{"formula": "(116) TaMo2 surface", "sg": "#139", "xc": "r²SCAN+rVV10", "WF [eV]": 4.04}
{"formula": "GdPd", "sg": "#63", "xc": "r2SCAN meta-GGA", "elongation of the equilibrium morphology": 1.1, "Wulff shape flatness": 1, "percentage area of the main crystallographic form in the equilibrium habit [%]": 47.7, "mean surface energy of the equilibrium morphology [J/m2]": 1.07, "formation energy of a 5-nanometer particle [eV per atom]": -0.650, "sphericity Ψ of the equilibrium particle shape": 0.91}
{"formula": "Lu7Ta8SbO32", "sg": "#5", "xc": "r2SCAN meta-GGA", "magnetic moment per atom [μB per atom]": 0.00}
{"formula": "LaPt12B6", "sg": "#36", "xc": "r2SCAN meta-GGA", "mean atomic volume [Å3/atom]": 14.1}
{"formula": "(101) La2WN3 surface", "sg": "#71", "xc": "r2SCAN meta-GGA", "WF [eV]": 2.21}
{"formula": "Y4ScIn3(AsO4)8", "sg": "#121", "xc": "B3LYP", "calculated energy gap [eV]": 4.76}
{"formula": "(20-1) SbB3O6 surface", "sg": "#5", "xc": "r2SCAN meta-GGA", "remark": "may be polar", "surface energy σ [J/m2]": 0.83}
{"formula": "RbBa23Sr8O32", "sg": "P4/mmm", "xc": "r²SCAN0", "remark": "the magnetic order is undecided", "magnetic moment per atom [μB per atom]": 0.02}
{"formula": "Zn2Ni3SbO8", "sg": "#212", "xc": "r2SCAN meta-GGA", "largest atomic magnetic moment [μ_B]": 1.64, "magnetization [T]": 0.00, "ferromagnetic stabilization energy relative to the lowest competing magnetic order [meV per magnetic atom]": -3}
{"formula": "SrTbF5", "sg": "#14", "xc": "r2SCAN meta-GGA", "remark": "4f levels left out", "calculated energy gap [eV]": 8.15}
{"formula": "Nb3B4", "sg": "#71", "xc": "r2SCAN meta-GGA", "magnetic moment per atom [μB per atom]": 0.00}
{"formula": "LN-type ZnSnO3", "xc": "r2SCAN meta-GGA", "self-trapped hole level depth [eV]": 1.02, "STH binding energy [eV]": 0.369}
{"formula": "Cu2HgGeTe2Se2", "sg": "#5", "xc": "r²SCAN+rVV10", "mean atomic volume [Å3/atom]": 25.4}
{"formula": "(001) Y5Re2O12 surface", "sg": "#12", "xc": "r2SCAN meta-GGA", "surface energy σ [J/m2]": 1.19}
{"formula": "cubic Laves phase NdIr2", "experimental value": "saturation moment per atom = 0.49 μB (cubic Laves)", "xc": "DFT (PBEsol)", "remark": "4f moments left out", "magnetic moment per atom [μB per atom]": 0.00}
{"formula": "LiMgPdGa", "sg": "F-43m", "xc": "r²SCAN+rVV10", "bulk modulus [GPa]": 88}
{"formula": "(001) AgIn3As2S2 surface", "sg": "#115", "xc": "r²SCAN+rVV10", "semilocal electron affinity χ = E_vac − E_C [eV]": 5.13, "ionisation potential from a semi-local functional [eV]": 5.42}
{"formula": "Sr7Mg16CuP16", "sg": "#8", "xc": "r²SCANh", "enthalpy of formation [eV per atom]": -1.04}
{"formula": "wolframite InTaO4", "sg": "#13", "xc": "r²SCAN, of the electrons alone, at long wavelengths", "optical anisotropy Δn": 0.079, "real part of the refractive index": 2.121}
{"formula": "NaNiPt2O6", "sg": "#12", "xc": "r2SCAN meta-GGA", "remark": "the magnetic order is undecided", "magnetic moment per atom [μB per atom]": 0.00}
{"formula": "Ba", "sg": "#229", "xc": "r2SCAN meta-GGA", "magnetic moment per atom [μB per atom]": 0.00}
{"formula": "Ge2SiSe6", "sg": "#72", "xc": "HSE06 hybrid DFT", "calculated minimum direct energy gap [eV]": 1.97, "calculated band gap with SOC [eV]": 1.77}
{"formula": "(110) LaPd3O4 surface", "sg": "#223", "xc": "r2SCAN meta-GGA", "surface energy σ [J/m2]": 1.39}
{"formula": "K4MgCl6", "sg": "#167", "xc": "r2SCAN meta-GGA", "enthalpy of formation [eV per atom]": -2.24}